Computed values

Crystal & Symmetry & Functional & Hill shear modulus [GPa] & VRH Young's modulus [GPa] & c11 [GPa] & c12 [GPa] & c13 [GPa] & c33 [GPa] \\
\hline
hexagonal WSiC2 & P6_3mc & PET-OMat-S (machine-learned potential) & 88.10 & 232.7 & 348.3 & 198.8 & 92.00 & 480.8 \\
trigonal GaInNAs & P3m1 & PET-OMat-S (machine-learned potential) & 13.98 & 39.20 & 67.80 & 58.70 & 57.92 & 151.4 \\